Compound & Symmetry & Method & Remark & Electron effective mass [m₀] \\
\hline
orthorhombic Au2ZnMgK2Se4 & C222 & MS1 & - & 0.39 \\
tetragonal AlCd2NaS4 & I-42m & HSE06 & - & 0.23 \\
triclinic AlPTeSe3 & P1 & OFR2 & - & 0.57 \\
Cs3RbHFBr2 & Pm & EV93 & - & 0.77 \\
cubic Fr4ClBr3 & Pm-3m & r²SCAN & - & 0.35 \\
tetragonal AlB4N5 & I-4m2 & GFN1-xTB (tight binding) & - & 1.22 \\
Pt4SnSi3S4 & P1 & r²SCAN & - & 0.26 \\
monoclinic Cu3YLa2O6 & C2/m & SOGGA & doubtful & 0.75 \\